{"compound": "H transfer to the surface (SiHCl3* → SiCl3* + H*) on the Si-terminated Mo3Si(110) slab with a preadsorbed N layer of 11.8 atoms nm⁻²", "system": "1.35 nm² cell", "method": "harmonic transition-state theory on RPBE//rev-vdW-DF2", "remark": "the surface itself rearranges; the layer rearranges into a lower form than its reference; the layer rearranges into a higher form than its reference, and a lower one may exist; the layer has a lower arrangement that the search missed; counts from the reactant's rearranged layer; may include a further rebuilding of the surface", "300 °C reverse rate constant per site at unit coverages, log10(k/s⁻¹)": -4.1}
{"compound": "Si3H8* dissociation to SiH3SiHSiH3* + H* on the Ru/Si termination of CsCl-type RuSi(110), Cl-precovered at 7.2 nm⁻²", "system": "0.97 nm² cell", "method": "harmonic transition-state theory on r2SCAN+rVV10//rev-vdW-DF2", "remark": "the same calculation in rev-vdW-DF2 missed its lab check on clean surfaces' barriers; the surface itself rearranges; the layer rearranges into a higher form than its reference, and a lower one may exist; an adsorbate has partly split; an adsorbed state may be short-lived; the barrier may be too high, as the path starts above the reactants' lowest state", "300 °C reverse rate constant per site at unit coverages, log10(k/s⁻¹)": 5.3}